Formula	Space group	Functional	Energy by which the lowest direct gap exceeds the band gap with the DD-r2SCANH functional [eV]
trigonal CaBe4CdAs4	P-3m1, no. 164	DD-r2SCANH with spin-orbit coupling	1.12
tetragonal RbZn4P3	P4/mmm, no. 123	DD-r2SCANH with spin-orbit coupling	0.00
monoclinic strontium zinc tungstate	C2/m, no. 12	DD-r2SCANH with spin-orbit coupling	0.13
tetragonal K3Ca2H7	I4/mmm, no. 139	DD-r2SCANH	0.07